N12 gives Y3Sb2Se(11-20) surface (P-3m1) (8.5 Å slab) a workfunction of 3.22 eV.

HSEsol predicts that the (100) surface of ScAg8 (I4/mmm) (8.6 Å film) has a workfunction of 4.32 eV.

LDA gives NiSe(001) surface (P4_2/mnm) (10.7 Å slab) a workfunction of 5.19 eV.

PBEsol predicts that a film with its surfaces parallel to the (110) planes of MgRu2Al3 (~9 Å thick, indexed on the ordered crystal's axes, outermost Al replaced by In) has a workfunction of 4.31 eV.